Simulation summary

OH-terminated α-cristobalite SiO2(101) with 4.9 single Si-OH groups per nm², band of the bend of OH bonded to Si (mixed with the Si-O stretch of O bonded to Hf and Si; the lower in wavenumber of 2 such; one mode per cell) at the reacting site after the step Hf-O-H* + SiH(NMe2)3 → Hf-O-SiH(NMe2)2* + HNMe2 (earlier: HfCl4 binds at O-H and loses Cl as HCl, then H2O replaces the grafted group's Cl with OH, releasing HCl (three times)), lateral cell size 1.6 nm²
functional: rev-vdW-DF2
remark: such values missed their lab check in r2SCAN+rVV10; the product may have lower forms
ω_harm: 1017 1/cm

AlN (P63mc) with Te on 1.39% of the N sites (6.7×10²⁰ cm⁻³), periodic array of neutral dopants, at the undoped r2SCAN lattice, site symmetry m, no spin-orbit coupling
functional: LAK on r2SCAN geometries
remark: not checked against measurements
doping-induced energy shift of the lowest sublevel of the split minority-spin conduction band minimum: -0.110 eV
spectral weight of the lowest component of the split conduction band minimum in the minority-spin channel: 79 %
doping-induced conduction-band-edge shift ΔEc for the second-lowest split component (minority spin): 0.415 eV
share of the conduction-band-edge spectral weight in its second-lowest split component (minority spin): 12 %

substitutional In on an Hf site near the amorphous HfO2/amorphous In3GaZn2O8 interface, 2.1 Å deep in the a-HfO2 layer measured from interface 1, bonded to 8 O
functional: HSE06
remark: one site in one model; a metastable level; involves a charge at which the stack's own anions bond to each other; this method missed its lab check; includes rebonding
mass-weighted atomic displacement on charge capture or emission, ΔQ (+1/0): 11.6 amu^½ Å

hydrated HF and H3O⁺ cleaving the Ge-Ge bond of GeH(OH)2-GeH3, a cluster model of Ge, with 3 extra water molecules treated explicitly, 1 mol L⁻¹ preassembled etchant, via an associative pathway
functional: LC-ωPBE-D3(BJ)/SMD//B3LYP-D4
remark: this method missed its lab check; ωB97M-V's barriers for Ge and SiGe are far above those from measured etch rates
effective activation Gibbs energy at 25 °C (maximum rise above the lowest preceding minimum, reactants and off-path minima included): 176.8 kJ mol⁻¹
log10 of the per-bond transition state theory rate in s⁻¹ at 25 °C with 1 M preformed etchant complex: -18.2

amorphous ternary oxide containing gallium and zinc in a mole ratio of 2 to 1, O atom (neighbours Zn at 1.86 Å (which has 3 O), Ga at 1.90 Å (4 O), Ga at 1.90 Å (4 O); 3.92 Å from the defect) at an O vacancy (charge +2; the missing O was bonded to 2 Ga and 1 Zn; nearest metals Ga at 2.0 Å, Ga at 2.3 Å, Zn at 2.5 Å, Ga at 3.1 Å and Ga at 3.4 Å)
functional: r2SCAN ΔSCF
remark: not checked against measurements; a learned potential made the glass; includes a lasting rearrangement of the glass; without the cell's charged background, about 0.2 eV higher per unit of positive charge
O 1s chemical shift in binding energy, referenced to the average of all O sites in the defect-free film: 0.64 eV

tetragonal SrTiO3(001) in a reconstructed, hydroxylated SrO-terminated form with OH shared between two Sr and lattice OH, after adsorption of 6.6 HCl nm⁻², reaction HCl(g) → HCl(surface, split or whole), lateral cell area of 1.21 nm²
functional: HSE06//r2SCAN+rVV10
remark: not checked against measurements; a rebuilt layer, which a real surface needn't reach
avg. reaction energy, zero to current coverage: -1.56 eV
mean reaction energy between 5.0 nm⁻² and this coverage: -1.44 eV

amorphous Ga-Zn oxide (Ga:Zn = 1:2), O atom (bonded to 2 Ga and 1 Zn at 1.85 to 1.95 Å), defect-free, quenched sample 7
functional: LAK on r2SCAN geometries
remark: such values missed their lab check; a learned potential made the glass
NQCC C_Q for ¹⁷O: 5.56 MHz

free-standing monolayer h-BN with a 13-atom hole (the three rings about one B) whose 9 rim atoms each carry one H, in a 92-atom periodic cell of the sheet
functional: r2SCAN+rVV10
net magnetic moment: 0.00 μ_B
radius of the widest straight channel through the sheet (to the nuclei): 2.93 Å
out-of-plane buckling: 0.76 Å
largest displacement of an atom as the defect relaxes: 0.74 Å

amorphous In-Ga-Zn-O (In:Ga:Zn = 1:4:1), H atom (of a hydroxyl; nearest O at 0.970 and 2.46 Å; its O has Zn at 2.01 Å (which has 4 O), In at 2.27 Å (5 O), In at 2.62 Å (7 O)) at interstitial H (charge +1; as a hydroxyl; nearest metals Zn at 2.4 Å, In at 2.7 Å, In at 2.8 Å, Zn at 2.9 Å and Ga at 3.2 Å)
functional: LAK on r2SCAN geometries
remark: such values missed their lab check, which had only other elements; a learned potential made the glass
electric quadrupole coupling constant C_Q of the ²H nucleus: 0.293 MHz
EFG tensor asymmetry: 0.02

bare (111)-oriented aluminum surface, ordered monolayer of the sulfonic acid C6H6O3S (R-SO3H → RSO3* + ½ H2, R = phenyl)
functional: r2SCAN+rVV10 on rev-vdW-DF2 geometries
remark: this kind of calculation missed its lab check
surface density that minimises the energy per adsorbed molecule (3.63, 4.15 and 4.84 compared): 4.84 molecules/nm²

amorphous In-Ga-Zn-O (In:Ga:Zn = 2:3:1), O atom (bonded to 1 In and 2 Ga; 2.84 Å from the defect) at interstitial H (charge +1; as a hydroxyl; nearest metals Ga at 2.3 Å, Ga at 2.6 Å, In at 2.6 Å, In at 3.0 Å and Ga at 3.0 Å)
functional: LAK on r2SCAN geometries
remark: such values missed their lab check; a learned potential made the glass
NQCC C_Q for ¹⁷O: 4.90 MHz

Si(001)-(2×1):H surface (termination intact outside the sites involved), band of the wag of GeH2 bonded to two Ge (one mode per cell) at the reacting site after the step Ge2H6(g) → Ge2H5* + H* (at the two atoms of one dimer (bare Ge and bare Ge)), lateral cell size 2.4 nm²
functional: rev-vdW-DF2
remark: not checked against measurements; the product may have lower forms
integrated IR absorption intensity per cell, polarised along the surface normal: 37 km/mol